Within HSE06, the complex formed by substitutional hafnium on the aluminum site and a vacancy on the nitrogen sublattice (Hf$_{\mathrm{Al}}$–V$_{\mathrm{N}}$) in AlN (charge 0, spin 1, about Cs symmetry, nucleus: Hf with 4 N at 2.07 to 2.90 Å, part of the defect and with the most spin) is found to have a Voronoi atomic spin population ρ of 0.684 electrons, a s-orbital spin population in the atom's PAW sphere of 0.004 electrons, a l = 1 component of the spin population in the atom's PAW sphere of 0.028 electrons and a d-orbital spin population in the atom's PAW sphere of 0.413 electrons.